First-principles data

Formula & Space group & Functional & Result & measured \\
\hline
rhombohedral ordered CdSe$_{0.2}$Te$_{0.8}$ & R3m & bond-order (force field) & polycrystalline shear modulus in the Voigt-Reuss-Hill approximation 16.80 GPa; aggregate Young's modulus Y (VRH) 44.11 GPa; elastic constant C$_{11}$ 64.00 GPa; elastic constant C$_{12}$ 28.71 GPa; elastic constant C$_{13}$ 25.38 GPa; elastic constant C$_{33}$ 66.88 GPa & - \\
SnGeSi4O12 & C2 & rigid-ion Morse (force field) & polycrystalline shear modulus in the Voigt-Reuss-Hill approximation 23.54 GPa; aggregate Young's modulus Y (VRH) 55.98 GPa; highest Γ-point phonon frequency of the simulation cell 1039 cm^-1; mixing enthalpy with respect to C2 GeSi$_2$O$_6$ and C2 SnSi$_2$O$_6$ 6.654 meV per atom; Hill-averaged Poisson ratio 0.189; aggregate compressional wave velocity V$_P$ 4.378 km s⁻¹ & - \\
hexagonal intermetallic CaMg$_9$Fe$_2$ & P6/mmm & MACE-MPA-0 (machine-learned potential) & polycrystalline shear modulus in the Voigt-Reuss-Hill approximation 20.13 GPa; aggregate Young's modulus Y (VRH) 50.80 GPa; elastic constant C$_{11}$ 72.97 GPa; elastic constant C$_{12}$ 20.58 GPa; elastic constant C$_{13}$ 24.10 GPa; elastic constant C$_{33}$ 43.72 GPa & - \\
cubic ordered Mg$_{0.75}$Cd$_{0.25}$O & Pm$\bar{3}$m & SevenNet-l3i5 (machine-learned potential) & polycrystalline shear modulus in the Voigt-Reuss-Hill approximation 74.87 GPa; aggregate Young's modulus Y (VRH) 193.8 GPa; mixing enthalpy with respect to Fm$\bar{3}$m MgO and Fm$\bar{3}$m CdO 124.3 meV per atom; Hill-averaged Poisson ratio 0.294; aggregate compressional wave velocity V$_P$ 7.385 km s⁻¹; aggregate shear-wave velocity V$_S$ 3.989 km s⁻¹ & - \\
tetragonal In$_3$P$_2$As & I$\bar{4}$m2 & DFT-PBE & polycrystalline shear modulus in the Voigt-Reuss-Hill approximation 28.94 GPa; aggregate Young's modulus Y (VRH) 73.86 GPa; elastic constant C$_{11}$ 99.89 GPa; elastic constant C$_{12}$ 23.48 GPa; elastic constant C$_{13}$ 42.11 GPa; elastic constant C$_{33}$ 80.02 GPa & - \\
Mg3SiO5 & P4/nmm & SevenNet-l3i5 (machine-learned potential) & polycrystalline shear modulus in the Voigt-Reuss-Hill approximation 72.76 GPa; aggregate Young's modulus Y (VRH) 185.2 GPa; elastic constant C$_{11}$ 245.0 GPa; elastic constant C$_{12}$ 59.88 GPa; elastic constant C$_{13}$ 104.6 GPa; elastic constant C$_{33}$ 196.6 GPa & - \\
rhombohedral gallium scandium aluminum oxide (GaScAl$_2$O$_6$) & R3 & MACE-MPA-0 (machine-learned potential) & polycrystalline shear modulus in the Voigt-Reuss-Hill approximation 98.01 GPa; aggregate Young's modulus Y (VRH) 252.4 GPa; elastic constant C$_{11}$ 367.1 GPa; elastic constant C$_{12}$ 158.6 GPa; elastic constant C$_{13}$ 110.2 GPa; elastic constant C$_{33}$ 306.2 GPa & - \\
theta-alumina & - & PET-OMAD-S (machine-learned potential) & polycrystalline shear modulus in the Voigt-Reuss-Hill approximation 103.0 GPa; aggregate Young's modulus Y (VRH) 260.9 GPa & Al2O3 (R-3c): Young's modulus 370 GPa (ceramic, sintered); Al2O3 (phase not stated): shear modulus 148.2 GPa \\